Simulation summary

compound; symmetry; system; theory; result
Pd1 Sc1 Si1; P6̄2m; -; DFT-r2SCAN; N(E) within ~0.2 eV of EF 0.528 states/eV per atom
MoAu3; P63/mmc; on the lattice of MoIr3; rMS-RPBEl; N(E) within ~0.2 eV of EF 0.944 states/eV per atom
Pd1 Ti2 Zn1; I4/mmm; -; DFT (LDA); "N(E) within ~0.2 eV of EF 1.100 states/eV per atom; mean carrier speed at the Fermi energy 3.781 10⁵ m/s"
TiNbAl; P63/mmc; +3.6% shear strain between [11-20] and [1-100]; rev-vdW-DF2; "N(E) within ~0.2 eV of EF 0.489 states/eV per atom; elastic strain energy 4.960 meV atom⁻¹; shear stress σs 2.643 GPa"